First-principles data

## NaGaMo3O8 (space group P63mc)
r2SCAN+U results
mean atomic volume: 11.3 Å³/atom

## CsGeSe₂ (space group C2/m, monoclinic)
r2SCAN+rVV10 results
shear modulus μ: 7 GPa
Young's modulus (Y): 18 GPa

## Au5Si3 (space group Pnc2)
r2SCAN results
mean atomic volume: 18.4 Å³/atom

## RuLa₄N₅ (space group Immm, orthorhombic), (001) surface plane
r2SCAN+rVV10 results
electron work function: 2.69 eV

## Pd₂Li₄GeTe (space group P-4m2, tetragonal), (112) surface plane
r2SCAN+rVV10 results
surface energy per unit area: 0.89 J/m2

## InTi₂P (space group P6₃/mmc, hexagonal), (10-12) surface plane
r2SCAN results
surface energy per unit area: 1.36 J/m2

## Fe₂BaN₂ (space group Ibam, orthorhombic)
r2SCAN results
crystal density: 5.15 g/cc
E_hull (compound itself excluded from the hull): 27 meV per atom
cohesive energy: 4.63 eV per atom

## MgLiSi₃As₅ (space group Pna2₁, orthorhombic)
r2SCAN results
net magnetic moment μ: 0.00 Bohr magnetons per atom

## Au₄Cu₉Sr (space group I4/mcm, tetragonal)
PBEsol results
bulk resistivity at room temperature: 8.2 μΩ-cm

## Mg₇NaK₃Rb₃H₈F₁₃ (space group Pmm2, orthorhombic), carriers: holes
HSE06 with spin-orbit coupling where it matters, at 300 K results
hole density-of-states effective mass (HSE06): 1.13 m0

## NiMg₂O₃ (space group Immm, orthorhombic)
r2SCAN+U results
net magnetic moment μ: 0.00 Bohr magnetons per atom

## CaTa3ON5 (space group P1)
HSE06 results
net magnetic moment μ: 0.00 Bohr magnetons per atom